[PET-MAD-S 1.6 (machine-learned potential)] monoclinic Pd₆Ag₇Hg in C2: atomic volume = 16 A^3/atom
[r2SCAN] monoclinic Sr₂In₂Bi₂As in C2/m, substitutional Si impurity at the Bi site (SiBi), site fraction 1/8: a = 12.92 angstrom, unit cell dimension b = 4.304 angstrom, unit-cell edge length c = 8.482 angstrom, mean distance between the dopant and its 7 nearest neighbours = 3.159 angstrom, relative variation of the volume per atom = -1.840 %
[HSE06] SnSi5C3Ge3 in Pmm2, neutral C vacancy (site 3 of 3), 48-atom cell: near-Fermi-level density of states (DOS, window half-width ≈ 0.4 eV) = 0.112 states/eV per atom
[r2SCAN] tetragonal LaIrAl₆ in P4/mmm: a = 4.294 angstrom, unit-cell edge length c = 8.422 angstrom
[HSE06] rhombohedral BaB₂PbO₆ in R3̄, substitutional F impurity at the O site (FO), site fraction 1/24: energy of substitution = -0.7 eV
[PBEsol] trigonal Eu₂H₃Cl in P3̄m1, substitutional I impurity at the Cl site (ICl), site fraction 1/4: a = 3.967 angstrom, unit-cell edge length c = 6.794 angstrom, mean distance between the dopant and its 14 nearest neighbours = 3.255 angstrom
[HSE06] hexagonal VPdS₂ in P6̄m2, (112̄0) surface, d_slab = 9.2 Å: vacuum work function = 4.7 eV
[LDA] La4AgZn3 in P4/mmm: near-Fermi-level density of states (DOS, window half-width ≈ 0.4 eV) = 0.960 states/eV per atom